DFT results

Crystal  Space group  Case  Theory  Remark  Result
LuCo2Si2(001) surface  I4/mmm  -  r²SCAN  on the Lu side of (001), nearest to Lu and Si  energy barrier for dissociating gaseous NH3 on the surface (r²SCAN) 0.04 eV; Ea(NH3* dissociation, r2SCAN) 1.02 eV; ETS(NH3 dissociation, r²SCAN) 0.04 eV
LaThTe6  Amm2  -  vdW-DF3-opt2  -  exfoliation energy per unit area 23.8 meV/Å^2
ZrNF  P4/nmm  -  r2SCAN+D4  -  heat of formation -2.79 eV atom⁻¹
LiSiBS4  I-4  -  r²SCAN  -  volume 17.9 Å^3/atom
crystal of BP grown at anion share 0.8 and a temperature of 830 °C, with beryllium doping of 10^17.4 per cm³  -  -  VASP (PBEsol with hybrid band edges)  -  log10 p (cm^-3) 17.28; acceptor depth 0.0792 eV; common logarithm of the solubility per cubic centimeter 17.59; μ − μ_sat -0.0821 eV
Mg14ZnO15  I4/m  -  an optimally tuned hybrid with spin-orbit coupling  -  calculated band gap 7.83 eV
YCuOSe  P4/nmm  -  r2SCAN+rVV10  -  volume 16.1 Å^3/atom
Sc2S3  R-3c  -  r²SCAN  -  magnetization M 0.00 μ_B/atom
Ni3Pt in the L1_2 structure at platinum richness 1  -  -  VASP (PBEsol)  -  average work function 5.34 eV; work function variability 120 meV; mean surface stress 2.63 N/m
Cs2SiS3  C2/m  P_S  r2SCAN+rVV10, against HSE06's band edges  -  depth of the donor charge transition level from the CBM 2.93 eV; height of the impurity acceptor level above the valence-band edge 1.77 eV; distance of the deepest charge transition level from the closer band edge 1.77 eV
Na3TbCl6  Pca2_1  -  r²SCAN  -  volume 26.0 Å^3/atom
NiCu3Al7  R3m  -  r²SCAN  -  heat of formation -0.30 eV atom⁻¹